Calculated properties

crystal	symmetry	method	volume [Å³/atom]
BaAuInO4	C2/c	r²SCAN	16